{"compound": "VNi₂P₂O₉", "space_group": "I4cm", "method": "PBE+U", "lattice constant a [Å]": 9.081, "lattice constant c [Å]": 8.780}